1. orthorhombic NiSi (space group Pnma, No. 62), freestanding 1.84 nm (010) film, 11 atomic layers, with 3.5 F atoms/nm² adsorbed in an ordered layer on the top face, 300 K, current along [001]: RPBE on rescaled r2SCAN geometries (remark: not checked against measurements) width-normalized ballistic conductance at ΔEF = -0.2 eV 8.94 G₀/nm, width-normalized ballistic conductance at ΔEF = -0.1 eV 8.44 G₀/nm, width-normalized ballistic conductance at ΔEF = +0.1 eV 7.94 G₀/nm, width-normalized ballistic conductance at ΔEF = +0.2 eV 7.76 G₀/nm
2. Al2O3 on the As-terminated (001) face of GaAs, mean line of the regular O atoms inside the amorphous Al2O3 in a stack: HSE06 ΔSCF (remark: one small model of the interface) O 1s core-level binding energy with respect to the valence band maximum of GaAs, calibrated against one experimental line 532.16 eV
3. gaseous BCl2(NH2), name: aminodichloroborane: CCSD(T)//ωB97X-D3(BJ) (remark: not checked against measurements; the ion is at best metastable; a dipole-bound anion wouldn't show in this basis) AEA -0.65 eV
4. bare Mo(110) surface, O atom (in CH3O; bonded to C, and to 3 Mo of the surface) of reacted MeOH (split into CH3O (on Mo) and H (on Mo)), coverage 0.89 per nm²: PBEsol ΔSCF on r2SCAN+rVV10 geometries (remark: other products may be lower) O 1s XPS peak position on a Fermi-referenced binding-energy scale calibrated with one measured line 532.42 eV
5. gaseous Se(SiMe3)F, name: fluoro(trimethylsilyl)selenium: ωB97M-V without VV10//ωB97X-D3(BJ) (remark: not checked against measurements) average static electronic dipole polarizability 13.8 Å3
6. a-InGaZnO (In:Ga:Zn = 1:1:4), O atom (bonded to 3 Zn; to 4 Zn without the defect; 1.61 Å from the defect) at an O vacancy holding one H (charge +1; as H on metal; the missing O was bonded to 4 Zn; nearest metals Zn at 2.1 Å, Zn at 2.3 Å, Zn at 2.4 Å, Zn at 2.6 Å and Zn at 3.3 Å): r²SCAN (remark: not checked against measurements; a learned potential made the glass; includes a lasting rearrangement of the glass; without the cell's charged background, about 0.2 eV higher per unit of positive charge; with the core hole its sign may differ) O 1s binding energy shift in the initial-state approximation, relative to the O mean in the pristine film 0.13 eV, defect-induced initial-state shift in the O 1s binding energy of the same atom 0.47 eV
7. amorphous InGaZnO4 of low density (4.75 g/cm³), Zn atom (neighbours O at 1.84, 1.90 and 1.95 Å; nearest metal In at 2.89 Å; 2.28 Å from the defect) at an O vacancy (charge +2; the missing O was bonded to 1 In, 1 Ga and 1 Zn; nearest metals Zn at 2.3 Å, In at 3.3 Å, Ga at 3.3 Å and In at 3.6 Å): HSE06 ΔSCF on r2SCAN geometries (remark: not checked against measurements; a learned potential made the glass; without the cell's charged background, about 0.2 eV higher per unit of positive charge) Zn 2p core-level shift (CLS) from the mean Zn binding energy in the pristine film 0.70 eV
8. a-InZnO (In:Zn = 1:2), In atom (bonded to 5 O; 3.16 Å from the defect) at an O vacancy holding one H (charge +1; as H on metal; the missing O was bonded to 1 In and 2 Zn; nearest metals Zn at 1.9 Å, In at 2.0 Å, Zn at 2.0 Å, In at 3.2 Å and Zn at 3.3 Å): r²SCAN (remark: not checked against measurements; a learned potential made the glass; without the cell's charged background, about 0.2 eV higher per unit of positive charge; with the core hole its sign may differ) In 1s binding energy shift in the initial-state approximation, relative to the In mean in the pristine film 0.26 eV, defect-induced initial-state shift in the In 1s binding energy of the same atom 0.01 eV